Computed values

With HSE06 ΔSCF on r²SCAN+rVV10 geometries, we obtain for an In atom (in Cl3In; bonded to 3 Cl, and to Si of the surface) of reacted InCl3 (inserted into a surface Si-Si bond) on H/Si(100)-(2×1) (1 ML, one H per dimer atom) (coverage 0.85 per nm²) (remark: not checked against measurements; other products may be lower) a core-level In 3d5/2 binding-energy shift (relative to In bonded to 3 Cl in gaseous InCl3) of -3.69 eV.

With HSE06 on r²SCAN geometries (VASP), we obtain for Fe interstitial at the (111) coherent twin boundary in Ge (Fd-3m) (charge 0) (remark: not checked against measurements) a segregation energy (on the lowest site in the fault, negative if bound) of -0.048 eV.

With HSE06, we obtain for corundum-type Ga2O3 an on-site force constant of O (softest direction) of 9.4 eV/Å², an on-site force constant of O (intermediate direction) of 15.5 eV/Å² and an on-site force constant of O (stiffest direction) of 21.3 eV/Å².

With binary-encounter-Bethe (BEB) theory on Hartree-Fock orbitals with an ωB97M-V threshold, we obtain for gaseous AsH2(NH2) (name: aminoarsine) (remark: not checked against measurements) a total electron-impact ionization cross section at 10 eV of 0.0189 Å², a total electron-impact ionization cross section at 12 eV of 0.509 Å², a total electron-impact ionization cross section at 15 eV of 1.44 Å², a total electron-impact ionization cross section at 20 eV of 3.12 Å², a total electron-impact ionization cross section at 30 eV of 5.36 Å² and a total electron-impact ionization cross section at 50 eV of 6.99 Å².

Calculations on the reaction S(g) → S(surface) on Mo(100) + 15.2 S/nm² (adsorbed on the bare surface) (0.79 nm² cell) with rev-vdW-DF2//r²SCAN+rVV10 (remark: r2SCAN+rVV10 missed its lab check; a rebuilt layer, which a real surface needn't reach; r2SCAN+rVV10's magnetism here may be an artefact) yield a mean reaction energy (from zero up to this coverage) of -5.36 eV.

With r²SCAN + transition-state theory with r²SCAN vibrations, we obtain for Al3V (I4/mmm) (stoichiometric crystal, D022 structure) (remark: this method missed its lab check on diffusion in compounds; a lower path may exist) a Arrhenius activation energy at 300 °C of the net-transport (not tracer) diffusivity of Al (along c) of 3.22 eV, a log10 of the net-transport (not tracer) diffusivity of Al in cm²/s at 100 °C (along c) of -44.1, a log10 of the net-transport (not tracer) diffusivity of Al in cm²/s at 300 °C (along c) of -28.9, a log10 of the net-transport (not tracer) diffusivity of Al in cm²/s at 400 °C (along c) of -24.7, a prefactor of the net-transport (not tracer) diffusivity of Al (along c) of 0.2 cm²/s and an activation volume of the net-transport (not tracer) diffusivity of Al (along c) of 1.15 atomic volumes.

Calculations on the O-loss channel forming SOF⁻ in DEA to gaseous SO2F with ωB97M-V//ωB97X-D3(BJ) (remark: not checked against measurements) yield a thermochemical threshold energy at 0 K of 2.25 eV.

Calculations on polar orthorhombic (Pca21) ZrO2 with La on 6.25% of the cation sites and compensating vacancies on 1.56% of the O sites ((111) film at -1% biaxial strain, one quasi-random Zr30La2O63 cell, single domain, axis 1 the long one and 3 along the polarization as counted from fluorite) with r²SCAN+rVV10 (remark: not checked against measurements) yield an elastic constant C44 of 84 GPa, an elastic constant C55 of 80 GPa and an elastic constant C66 of 111 GPa.

With optB88-vdW//rev-vdW-DF2, we obtain for SiHCl3 adsorbed on C49 TiSi2(021) with Si termination (a < c < b setting) (remark: the same calculation in rev-vdW-DF2 missed its lab check on binding energies) a harmonic free energy of adsorption at 10 Pa (200 °C) of 0.74 eV, a harmonic free energy of adsorption at 10 Pa (300 °C) of 0.98 eV and a harmonic free energy of adsorption at 10 Pa (400 °C) of 1.21 eV.

Calculations on the gas-phase reaction Ti(tBu)(NMe2)3 → TiH(NMe2)3 + Me2C=CH2 with transition-state theory on PBE0-D3(BJ) (remark: not checked against measurements) yield a log10 of the high-pressure rate constant in s⁻¹ (200 °C) of -3.9, a log10 of the high-pressure rate constant in s⁻¹ (300 °C) of -0.9 and a log10 of the high-pressure rate constant in s⁻¹ (400 °C) of 1.2.

Calculations on Ta-doped 2H-WS2 (P63/mmc, 12.5% of W sites substituted, 2.3×10²¹ cm⁻³) (bulk layered crystal, periodic array of neutral dopants, at the undoped r2SCAN+rVV10 lattice, no spin-orbit coupling) with LAK on r²SCAN+rVV10 geometries (remark: not checked against measurements) yield a Fermi level below the valence band edge (undoped host with as many holes in rigid bands) of 0.759 eV and a density of states at the Fermi level (undoped host with as many holes in rigid bands) of 9.1e+21 per eV per cm³.

Calculations on the reaction Ru(tmm)(CO)3 → C7H5O3Ru* + H* (by C-H scission; Ru(tmm)(CO)3 = tricarbonyl(trimethylenemethane)ruthenium) at a full inhibitor layer of HCOOH (bound by HCOOH → CHO2* + ½ H2; 7.6 per nm²) on bare Ru(0001) (1.57 nm² cell, gas at 10 Pa) with transition-state theory on optB88-vdW//r²SCAN+rVV10 (remark: not checked against measurements; a higher saddle may lie on the way; an unconfirmed saddle; the inhibitors move aside, over an unknown barrier; with estimated vibrations) yield a log10 of the rate constant of the reaction from the adsorbed state in s⁻¹ (250 °C) of -17.3.

Calculations on the gas-phase reaction TaCl4Br → TaCl3Br + Cl with a collision-limit estimate on ωB97M-V//PBE0-D3(BJ) (remark: not checked against measurements) yield a log10 of an upper bound on the high-pressure rate constant in s⁻¹ (200 °C) of -19.7, a log10 of an upper bound on the high-pressure rate constant in s⁻¹ (300 °C) of -13.2 and a log10 of an upper bound on the high-pressure rate constant in s⁻¹ (400 °C) of -8.7.

With r2SCAN, we obtain for F solute atom in the Σ7 (321)/[-111] symmetric tilt GB in face-centred cubic Ir (substituting on the most open Ir site, one solute atom per 0.83 nm²) (remark: this method missed its lab check) a segregation energy from a substitutional site in bulk Ir (negative if bound) of -1.66 eV.

Calculations on the aqueous cleavage of the Si-O bond of Si(OSiH3)(OH)2-OSiH3 (a cluster model of SiO2) by HCl (3 further explicit waters, etchant at 1 mol/L, its parts already together, associative path) with ωB97M-V/SMD//B3LYP-D4 (remark: this method missed its lab check; in ωB97M-V/SMD it lies below a neighboring minimum, so is no barrier from that side) yield a Gibbs energy of the first transition state relative to the separated reactants (Si-Cl forms and 2 H transfers, 25 °C) of 81.8 kJ/mol.

Calculations on an O atom (bonded to 1 Ga and 2 Zn; 2.49 Å from the defect) at an O vacancy (charge 0; the missing O was bonded to 2 Ga and 1 Zn; nearest metals Ga at 1.7 Å, Ga at 1.8 Å, Zn at 1.9 Å, Zn at 2.9 Å and Zn at 3.6 Å) in a-InGaZnO4 (low density, 5.24 g/cc) with HSE06 on r²SCAN geometries (remark: such values missed their lab check; a learned potential made the glass; the sign means little, as η is near 1) yield a quadrupole coupling C_Q of ¹⁷O of -5.63 MHz.